crystal	space group	method	result
ScZr$_2$Rh$_4$Zn	R$\bar{3}$m	GGA-PBEsol	mean density of states in a window of roughly ±0.2 eV centred on E$_F$ 0.629 states/eV per atom
InSH	Pm	HSE06+D3(BJ)	theoretical band gap E$_g$ 2.64 eV
SrPdS2O	Cmcm	r²SCAN+rVV10	mean atomic volume 18.4 Å3/atom
SbGa3P2As2	Cm	PBEsol+D3(BJ)	mean density of states in a window of roughly ±0.2 eV centred on E$_F$ 0.087 states/eV per atom